DFT results

Within DFT-HSE06, beta-zinc diphosphide (P2$_{1}$/c) is found to have an assured hole DOS mass m$_{dh}$ calculated with the HSE06 hybrid functional of 1.19 mₑ.